Computed values

Within r²SCAN+rVV10, C7H8O (space group P2_1) is found to have a mean net atomic charge of C from Bader analysis of 0.03 e, a mean net atomic charge of H from Bader analysis of 0.12 e and a mean net atomic charge of O from Bader analysis of -1.20 e.
Within DFT-r2SCAN, Ti6CoBi2 (space group P-62m) is found to have a mean net atomic charge of Ti from Bader analysis of 0.97 e, a mean net atomic charge of Co from Bader analysis of -2.48 e and a mean net atomic charge of Bi from Bader analysis of -1.66 e.
Y3GeTe2 (space group C2/m) was studied in r²SCAN+rVV10, where its mean net atomic charge of Y from Bader analysis equals 1.71 e, its mean net atomic charge of Ge from Bader analysis equals -2.20 e and its mean net atomic charge of Te from Bader analysis equals -1.46 e.
Na2CeAg2S4 (space group C2/m) was studied in DFT-r2SCAN, where its mean net atomic charge of Na from Bader analysis equals 0.87 e, its mean net atomic charge of Ag from Bader analysis equals 0.31 e, its mean net atomic charge of Ce from Bader analysis equals 1.92 e and its mean net atomic charge of S from Bader analysis equals -1.07 e.
CdGa2Br2Cl2 (space group C2/m) was studied in r²SCAN+rVV10, where its mean net atomic charge of Cd from Bader analysis equals 1.12 e, its mean net atomic charge of Ga from Bader analysis equals 0.72 e, its mean net atomic charge of Br from Bader analysis equals -0.60 e and its mean net atomic charge of Cl from Bader analysis equals -0.68 e.
Within DFT-r2SCAN, Na2CuP (space group Cmcm) is found to have a mean net atomic charge of Na from Bader analysis of 0.81 e, a mean net atomic charge of Cu from Bader analysis of -0.15 e and a mean net atomic charge of P from Bader analysis of -1.47 e.
Ta3AsTe3 (space group P63/m) was studied in DFT-r2SCAN, where its mean net atomic charge of Ta from Bader analysis equals 1.12 e, its mean net atomic charge of As from Bader analysis equals -1.31 e and its mean net atomic charge of Te from Bader analysis equals -0.68 e.
Within DFT-r2SCAN, Ta4Nb5Mo (space group P4/mmm) is found to have a mean net atomic charge of Ta from Bader analysis of -0.09 e, a mean net atomic charge of Nb from Bader analysis of 0.19 e and a mean net atomic charge of Mo from Bader analysis of -0.60 e.
UPd2Ge2 (space group I4/mmm) was studied in DFT-r2SCAN, where its mean net atomic charge of U from Bader analysis equals 1.61 e, its mean net atomic charge of Pd from Bader analysis equals -0.54 e and its mean net atomic charge of Ge from Bader analysis equals -0.26 e.
AgGa2O2(AsO4) (space group C2/c) was studied in DFT-r2SCAN, where its mean net atomic charge of Ag from Bader analysis equals 0.72 e, its mean net atomic charge of Ga from Bader analysis equals 2.01 e, its mean net atomic charge of As from Bader analysis equals 2.86 e and its mean net atomic charge of O from Bader analysis equals -1.27 e.
Within DFT-r2SCAN, La3Zr7Ir4 (space group C2/m) is found to have a mean net atomic charge of La from Bader analysis of 1.20 e, a mean net atomic charge of Zr from Bader analysis of 1.00 e and a mean net atomic charge of Ir from Bader analysis of -2.64 e.
CaPdSb2 (space group Cmcm) was studied in r²SCAN+rVV10, where its mean net atomic charge of Ca from Bader analysis equals 1.44 e, its mean net atomic charge of Pd from Bader analysis equals -0.73 e and its mean net atomic charge of Sb from Bader analysis equals -0.36 e.
Within DFT-r2SCAN, CrMnFeGa (space group F-43m) is found to have a mean net atomic charge of Cr from Bader analysis of 0.41 e, a mean net atomic charge of Mn from Bader analysis of 0.25 e, a mean net atomic charge of Fe from Bader analysis of -0.33 e and a mean net atomic charge of Ga from Bader analysis of -0.33 e.
NaLu(CO3)2 (space group C2/c) was studied in DFT-r2SCAN, where its mean net atomic charge of Na from Bader analysis equals 0.91 e, its mean net atomic charge of Lu from Bader analysis equals 2.32 e, its mean net atomic charge of C from Bader analysis equals 2.40 e and its mean net atomic charge of O from Bader analysis equals -1.34 e.
Within DFT-r2SCAN, CaRhPdGe2 (space group I-4m2) is found to have a mean net atomic charge of Ca from Bader analysis of 1.44 e, a mean net atomic charge of Rh from Bader analysis of -0.61 e, a mean net atomic charge of Pd from Bader analysis of -0.57 e and a mean net atomic charge of Ge from Bader analysis of -0.13 e.
NaLiBe2F6 (space group C2/c) was studied in DFT-r2SCAN, where its mean net atomic charge of Na from Bader analysis equals 0.90 e, its mean net atomic charge of Li from Bader analysis equals 0.92 e, its mean net atomic charge of Be from Bader analysis equals 1.79 e and its mean net atomic charge of F from Bader analysis equals -0.90 e.